Computed values

Q: What does r2SCAN meta-GGA give for InAl(PO$_4$)$_2$ (#12)?
A: The heat of formation is -2.5 eV/atom.